Computed values

Pd₃NiSi₈ (No. 221) by MS0 -> density of states within about 0.4 eV of the Fermi level 0.303 states/eV per atom
Ga₂Zn₂Y (No. 69) by BLYP -> density of states within about 0.4 eV of the Fermi level 0.320 states/eV per atom
Pt₃O₈ (No. 148) by r2SCAN -> density of states within about 0.4 eV of the Fermi level 0.595 states/eV per atom
Co₄ScMg (No. 216) by LDA -> density of states within about 0.4 eV of the Fermi level 1.305 states/eV per atom, spin polarisation near the Fermi level -46.74 %, largest spin moment on one atom 1.121 μB
Sr2Mn2SnGe (Imma) by TASK (remark: not the ground state) -> density of states within about 0.4 eV of the Fermi level 0.360 states/eV per atom, spin polarisation near the Fermi level -31.70 %, largest spin moment on one atom 4.214 μB
PdPtNi2GeSi (P4mm) by mBEEF -> density of states within about 0.4 eV of the Fermi level 0.197 states/eV per atom
Ru₃Nb₂La (No. 123) by AM05 -> density of states within about 0.4 eV of the Fermi level 0.681 states/eV per atom
TaBaO₃ (No. 221) by rMS-RPBEl -> density of states within about 0.4 eV of the Fermi level 0.238 states/eV per atom
Al₂CuCo₂ (No. 8) by r2SCAN -> density of states within about 0.4 eV of the Fermi level 0.507 states/eV per atom, spin polarisation near the Fermi level -34.35 %, largest spin moment on one atom 1.603 μB
Y2Ag3AuIn2 (P-4m2) by TM -> density of states within about 0.4 eV of the Fermi level 0.359 states/eV per atom, energy of mixing from YAg2In and YAu2In in the Fm-3m structure -5.452 meV/atom
Ga₃Co₆NbTa₂ (No. 71) by r2SCAN -> density of states within about 0.4 eV of the Fermi level 0.232 states/eV per atom, spin polarisation near the Fermi level 83.89 %, highest zone-centre vibration of the computed cell 254.6 cm⁻¹, largest spin moment on one atom 1.172 μB, energy of mixing from TaCo2Ga and NbCo2Ga in the Fm-3m structure -0.219 meV/atom
NiRuMoW (No. 2) by HSE06 -> density of states within about 0.4 eV of the Fermi level 0.442 states/eV per atom
Rh₄Zr₄Zn₃Mg (No. 107), -2.4% uniaxial strain along [001] by MS0 -> density of states within about 0.4 eV of the Fermi level 0.626 states/eV per atom
MoTi₅CN₅ (No. 156) by LDA -> density of states within about 0.4 eV of the Fermi level 0.437 states/eV per atom
Ni₃MoNb₂Ti₆ (No. 65) by HISS -> density of states within about 0.4 eV of the Fermi level 0.687 states/eV per atom
ZnBaSr₄ (No. 123) by HSE06 -> density of states within about 0.4 eV of the Fermi level 1.040 states/eV per atom, highest zone-centre vibration of the computed cell 108.2 cm⁻¹